Computed values

At the r2SCAN+rVV10 with HSE06 band edges level, a CaZn2P2(0001)/GaP(111)B stack shows a VBM of the film relative to the substrate of 0.68 eV and a CBM of the film relative to the substrate of -0.04 eV.

At the dielectric-dependent PBE0 level, amorphous TaO1.82N0.45/Ga2AsP (remark: a learned potential made the glass; this method failed its lab check) shows a computed energy gap of the insulator of 4.175 eV.

At the r2SCAN+rVV10 level, P-3m1 La2O2S(0001) on P-3m1 HfS2(0001) shows a W_sep of 0.36 J/m^2, a shortest distance across the interface of 3.08 Å and a dipole-induced potential shift at the interface of -0.27 eV.

At the r2SCAN+rVV10 with HSE06 band edges level, a SnO(001)/Pb2OClF(010) stack shows a VBM of the film relative to the substrate of 2.76 eV and a CBM of the film relative to the substrate of -0.33 eV.

According to r2SCAN with hybrid band edges, amorphous Hf0.5Y0.5O1.07N0.46/4H-SiC (remark: a learned potential made the glass; this method failed a lab check: barrier for electrons) has a conduction band offset (barrier for electrons) of 0.093 eV.

According to r2SCAN+rVV10 with HSE06 band edges, I-42d MgSiAs2(001) on C2/m AlNbO4(001) has a VBM of the film relative to the substrate of 3.43 eV and a CBM of the film relative to the substrate of 0.07 eV.

According to HSE06 + SOC, CdSe0.5Te0.5/Zn0.5Mg0.5Te on CdSe0.5Te0.5(001) has a CBM of the second layer relative to the first layer of 1.162 eV, a VBM of the first layer relative to the second layer of 0.000 eV, a computed energy gap of the first layer of 1.194 eV and a computed energy gap of the second layer of 2.357 eV.

According to r2SCAN+rVV10 with HSE06 band edges, a TlI(111)/Sr4As2O(001) stack has a VBM of the film relative to the substrate of -1.19 eV.

According to r2SCAN with hybrid band edges, amorphous Ta0.7Lu0.3O2.2 on 4H-SiC (remark: a learned potential made the glass; this method failed a lab check: barrier for electrons) has a conduction band offset (barrier for electrons) of 0.248 eV.

According to r2SCAN+rVV10 with HSE06 band edges, a Ba2ZnBi2(010)/Si2CN4(100) stack has a VBM of the film relative to the substrate of 3.93 eV and a CBM of the film relative to the substrate of -1.81 eV.

According to r2SCAN meta-GGA, a Hf3Re/amorphous Al2O3 gate stack (remark: a learned potential made the glass) has a vacuum work function of the separated metal slab of 3.400 eV and an unrelaxed work of separation of 3.433 J/m^2.

According to r2SCAN+rVV10, ZrN(100) on a BeSe(100) substrate (remark: this method failed a lab check: work of separation) has a W_sep of 1.46 J/m^2.